r²SCAN on HSE06 geometries run on 4H-SiC, Be–P complex (BeSi–PC), 4H polytype, charge 0, spin 1/2, on the hexagonal site of Si and the quasi-cubic site of C, about C1 symmetry, nucleus: C with 4 Si at 1.88 to 1.90 Å, 3.27 Å from the atom with the most spin finished: spin density integrated over the atom's Voronoi cell = 0.035 electrons
RPBE//r²SCAN+rVV10 run on I/TiN(100) with 2.8 I atoms nm⁻² adsorbed on the originally clean surface, reaction I(g) → I(surface), 0.71 nm² cell (remark: not checked against measurements) finished: cumulative average reaction energy up to this coverage, starting from zero = -2.31 eV
ωB97X-D3(BJ) run on transition structure for formation of SiHCl(CH3)2 and GeH3CH3 via gas-phase ligand exchange of SiCl(CH3)3 with GeH4, singlet path finished: bond-breaking Si···C distance = 2.11 Å, Si–C Mayer BO (bond being broken) = 0.65, bond-breaking Ge···H distance = 1.90 Å, Ge–H Mayer BO (bond being broken) = 0.29, length of the forming Si–H bond = 1.62 Å, Mayer's bond order for the nascent silicon-hydrogen bond = 0.58
rev-vdW-DF2 run on bare Cu(100), ordered monolayer of the phosphonic acid C6H2F5O3P (R-PO(OH)2 → RPO3H* + ½ H2, R = pentafluorophenyl), 2.63 molecules per nm², 1 per cell (remark: not checked against measurements) finished: reaction energy per molecule relative to the uncoated surface and gas-phase molecules (negative = favorable) = -1.83 eV, ΔE_rxn per unit area (vs uncoated surface + gas, negative if exothermic) = -4.8 eV/nm², substrate workfunction (WF) before SAM deposition = 4.81 eV
DD-PBE0 on HSE06 geometries run on GaN, Au in an interstitial position (Au_i), charge +2, spin 1/2, about Cs symmetry, nucleus: Ga with 4 N at 1.90 to 2.01 Å and 1 Ga at 2.73 Å, 5.69 Å from the atom with the most spin finished: spin density integrated over the atom's Voronoi cell = 0.000 electrons
r²SCAN+rVV10 run on (101) surface of α-cristobalite SiO2 with 4.9 Q³ silanols per nm², reaction Mg-O-H* + Zr(NMe2)4 → Mg-O-Zr(NMe2)3* + HNMe2 (next cycle's ligand exchange; following O-H* + MgCp2 → O-Mg(C5H5)* + CpH and then O-Mg(C5H5)* + H2O → O-Mg(OH)* + CpH; the grafted Mg is bonded to two O and one OH of the surface), 1.63 nm² cell (remark: the starting surface has a lower form; charges from the smooth valence density) finished: Bader atomic charge on the reacting O centre at the saddle point = -1.41 e, Bader atomic charge on the reacting H centre at the saddle point = 0.60 e, Bader atomic charge on the reacting Zr centre at the saddle point = 2.40 e, Bader atomic charge on the reacting N centre at the saddle point = -1.30 e
a mean-field microkinetic model on r²SCAN+rVV10//rev-vdW-DF2 (worse than guessing on published processes) run on thermal ALD of NiAl on its own Al-terminated (100) surface, NiCp(NO) then Al(C2H5)3, doses: 10 Pa for 2 s then 100 Pa for 10 s, with 5 s purges (remark: this model missed its lab check; growth from the precursor alone may be false; the precursor already loosens a ligand as it lands; the model has no sink for the precursor's carbon, so any that stays limits growth; saturation is unsure, as dense layers rebuild the surface; no growth of NiAl, with solid C favoured; that may be false, as this functional puts deposition too far uphill; the co-reactant alone keeps depositing its own metal) finished: net growth per cycle (GPC) of Al at 200 °C = 0.00 atoms/nm², net growth per cycle (GPC) of Ni at 200 °C = 0.00 atoms/nm², net growth per cycle (GPC) of Al at 300 °C = 0.00 atoms/nm², net growth per cycle (GPC) of Ni at 300 °C = 0.00 atoms/nm², net growth per cycle (GPC) of Al at 400 °C = 0.00 atoms/nm², net growth per cycle (GPC) of Ni at 400 °C = 0.00 atoms/nm²
PBE0-D3(BJ)/SMD//B3LYP-D4 run on aqueous-phase scission of the scandium–nitrogen bond in Sc(OH)2(H2O)-NHSc(OH)2(H2O) (a molecular model for ScN) by HF, 3 further explicit waters, etchant at 1 mol/L, a path on which the metal first binds the new group (remark: this method missed its lab check; includes the metal's uptake of water; the metal may hold too few waters; forms with a further bridge, which can be much lower, were left out) finished: ΔG‡(TS1) vs. separated reactants (Sc–F formation, 25 °C) = -41.5 kJ mol⁻¹, G_rel of transition state 2 (H transfer and Sc–N bond rupture, 25 °C, zero at the isolated reactants) = -49.1 kJ mol⁻¹, relative free energy of the product complex (PC) at 25 °C, with the sum of the isolated reactants set to zero = -157.6 kJ mol⁻¹